We ran r2SCAN ΔSCF on the (W_Hf–Vac_Zr) defect complex in HfZrO4 (hafnium zirconium oxide) (space group Pc, no. 7) (polar orthorhombic phase, Hf and Zr in alternate (001) planes, charge 0, atom: Zr with 6 O at 1.98 to 2.30 Å, 3.4 Å from the defect) (remark: such values missed their lab check, which had only other elements) and found that its core-level Zr 3d binding-energy shift (relative to the perfect crystal) is 0.24 eV, its initial-state part of the Zr 3d shift (relative to the perfect crystal) is 0.27 eV and its final-state (screening) part of the Zr 3d shift (relative to the perfect crystal) is -0.03 eV.

We ran r2SCAN ΔSCF on HSE06 geometries on a Zr atom (bonded to 6 O at 2.01 to 2.15 Å; 2.2 Å from the defect's centre; 4.7 Å into the amorphous ZrO2 from the other interface) at an O vacancy (charge +2; 5.5 Å into the amorphous ZrO2 from the interface) in a stack of a-ZrO2-coated a-Al2O3 (remark: atoms' shifts narrowly missed their lab check; one small model of the interface; includes a wider rearrangement of the stack) and found that its core-level Zr 3d binding-energy shift (relative to the mean line inside the amorphous ZrO2 without the defect) is -0.02 eV.

When a Zr atom (bonded to 5 O at 2.01 to 2.19 Å; 2.1 Å from the defect's centre; 3.0 Å into the orthorhombic Hf0.5Zr0.5O2 from the electrode's outer plane that the polarization points away from) at an O vacancy (4.0 Å into the orthorhombic Hf0.5Zr0.5O2 from the electrode's outer plane that the polarization points away from) in a stack of TiN(111)–orthorhombic Hf0.5Zr0.5O2–TiN(111) sandwich structure with its oxygen content raised by 5.6 atoms/nm² is calculated with LAK ΔSCF on r2SCAN geometries (remark: atoms' shifts narrowly missed their lab check; one small model of the interface; the oxide has a head-to-head domain wall; without the defect, a final state screened by an electron from the metal, up to 1 eV under the poorly screened one; a final state screened by an electron from the metal, up to 1 eV under the poorly screened one), the core-level Zr 3d binding-energy shift (relative to the same atom without the defect) is -0.57 eV.

When a Zr atom (bonded to 6 O at 2.05 to 2.22 Å and 1 Cl at 2.40 Å; bonded to the added Cl; 1.7 Å into the orthorhombic Hf0.5Zr0.5O2 from the interface) at an O vacancy with added Cl (charge +1; 0.6 Å into the orthorhombic Hf0.5Zr0.5O2 from the interface) in a stack of orthorhombic Hf0.5Zr0.5O2(100) film on an amorphous SiO2 substrate is calculated with HSE06 ΔSCF (remark: atoms' shifts narrowly missed their lab check; one small model of the interface; the alloy is an ordered stand-in), the core-level Zr 3d binding-energy shift (relative to the same atom without the defect) is 0.45 eV.

When Zr on Hf's site next to interstitial F in monoclinic HfO2 (space group P21/c) (charge -1, atom: Zr with 7 O at 2.07 to 2.36 Å and 1 F at 2.43 Å, part of the defect) is calculated with HSE06 ΔSCF on r2SCAN geometries (remark: such values missed their lab check, which had only other elements), the core-level Zr 3d binding-energy shift (relative to Zr on Hf's site at charge 0) is 0.08 eV.

When a Zr atom (bonded to 5 O at 2.05 to 2.18 Å and 1 N at 2.72 Å; 2.4 Å from the defect's centre; 2.7 Å into the amorphous ZrO2 from the electrode's outer plane) at an O vacancy (1.9 Å into the amorphous ZrO2 from the electrode's outer plane) in a stack of amorphous ZrO2 between TiN(001) electrodes with 5.2 more O per nm² is calculated with r2SCAN ΔSCF (remark: atoms' shifts narrowly missed their lab check; one small model of the interface; a lower structure may be missing; a final state screened by an electron from the metal, up to 1 eV under the poorly screened one), the core-level Zr 3d binding-energy shift (relative to the same atom without the defect) is -0.46 eV.

We ran PBEsol ΔSCF on r2SCAN geometries on the (Ta_Zr–Vac_O) defect complex in m-ZrO2 (charge -3, on the O site with 3 Zr at 2.05 to 2.16 Å, atom: Zr with 6 O at 2.14 to 2.53 Å and 1 Ta at 2.77 Å, 1.9 Å from the defect) (remark: such values missed their lab check, which had only other elements; less sure, as charge may have moved towards the hole) and found that its core-level Zr 3d binding-energy shift (relative to the perfect crystal) is -2.83 eV.